Simulation summary

triclinic C12H12Cl4AgN2 (P-1), with the lattice vectors of C12H12Cl4CuN2 by r²SCAN+D3(BJ) → mean nearest-neighbour distance 1.305 angstrom, mean distance d_avg of the 4 nearest atoms from the Ag site 2.449 angstrom
plutonium triiodide, 2D slab by PBEsol+U → largest local spin magnetic moment μ_spin 5.132 μB
rhombohedral RbYIn2Br6 (R3), with the lattice vectors of RbYIn2Cl6 by DFT (r2SCAN) (remark: doubtful: it relaxed to a cell whose proportions differ from the given one's by over 8%) → m_e* 0.88 mₑ
Ba2TlP2 (Cmc21) by hybrid DFT (HSE06) → calculated band gap 0.00 eV
monoclinic CaTiBr5 (C2/c) by vdW-DF2 (remark: doubtful) → direction-averaged hole mass m_h (harmonic mean) 3.810 mₑ
orthorhombic Au2InBi3 (Amm2) by DFT-PBEsol → formation enthalpy 0.02 eV per atom
Ta5V3 (P4/mmm) by PET-OMAD-S (machine-learned potential) → lowest Γ-point phonon frequency excluding acoustic modes (imaginary reported as negative) 33.01 cm^-1
hexagonal Cs3Cl2Br (P-6m2), uniaxially strained by +1.6% along [0001] by GW (G0W0 from PBE) → calculated minimum direct band gap 6.831 eV
orthorhombic Mg2Pt4AlGa3 (Fmm2) by BEEF-vdW (remark: doubtful: it includes the strain energy of another functional's geometry) → formation enthalpy -0.67 eV per atom
tetragonal FePt2Cd (P4/mmm) by PET-OMat-S (machine-learned potential) → incompressibility 154 GPa
Ca2PbI6 (P-31m) by PBEsol+D3(BJ) → direction-averaged hole mass m_h (harmonic mean) 0.756 mₑ, G_Hill 10.32 GPa, polycrystalline Young's modulus (Hill) 26.58 GPa, elastic constant C11 36.61 GPa, elastic constant C12 11.66 GPa
tetragonal Nb2WAl (P4/mmm) by DFT-PBEsol → density of electronic states g(E) within roughly 0.2 eV on either side of the Fermi level 0.737 states/eV per atom, average Fermi velocity 3.282 10⁵ m/s, G_Hill 77.35 GPa, polycrystalline Young's modulus (Hill) 204.6 GPa, elastic constant C11 271.8 GPa, elastic constant C12 165.5 GPa
monoclinic N2Se3O2 (C2/c) by rev-vdW-DF2 → formation enthalpy 0.19 eV per atom
PtAgF6 (R-3) by DFT (r2SCAN) → density of electronic states g(E) within roughly 0.2 eV on either side of the Fermi level 1.016 states/eV per atom
LuZnPO (R-3m) by DFT (r2SCAN) → formation enthalpy -2.04 eV per atom
BaS (P63/mmc), +6.75% shear strain between [0001] and [11-20] by OFR2 → E_strained − E_unstrained 11.88 meV per atom, σ_shear 1.782 GPa
rhombohedral VAu (R-3m) by DFT (r2SCAN) → density ρ 13.34 g/cc, mean nearest-neighbour distance 2.784 angstrom, lattice parameter a 2.784 angstrom, lattice parameter c 13.79 angstrom, minimum distance from Au to any other atom 2.784 angstrom
orthorhombic SrAg2SnS4 (I222), uniaxially strained by -1.6% along [010] by hybrid DFT (HSE06) → maximum distance from Sr to its first-shell neighbors 3.310 angstrom
ordered MoS1.5Te0.5, 2D slab by evGW0@r²SCAN → calculated band gap 2.34 eV
monoclinic tin selenide (P2_1/m), uniaxially strained by -3% along [100] by rVV10 → lattice parameter a 4.266 angstrom, unit cell dimension b 4.381 angstrom, lattice parameter c 6.380 angstrom, density ρ 5.852 g/cc, mean nearest-neighbour distance 2.770 angstrom, shortest bond length from Sn to its first coordination sphere 2.770 angstrom [experimental value: unstrained SnSe (orthorhombic, Pnma): density = 6.18 g/cm³]
Ta5NbC2As2 (Amm2) by r²SCAN+rVV10 (remark: doubtful: it includes the strain energy of another functional's geometry) → formation enthalpy -0.58 eV per atom
trigonal V4Mo3Co2 (P-3m1), at 8 GPa by DFT (r2SCAN) → lattice parameter a 4.188 angstrom, lattice parameter c 7.636 angstrom, density ρ 8.727 g/cc, mean nearest-neighbour distance 2.488 angstrom, mean distance d_avg of the 14 nearest atoms from the Co site 2.720 angstrom
YTaO4 (Cmc21), +3% uniaxial strain along [001], other dimensions held by DFT (r2SCAN) → calculated band gap 4.01 eV [experimental value: unstrained YTaO4 (phase not stated): optical gap = 5.0 eV (luminescence excitation spectrum)]
rhombohedral BaTl2Se2O8 (R-3m), applied [0001]–[11-20] shear of +3.6% by hybrid DFT (HSE06) → calculated band gap 5.43 eV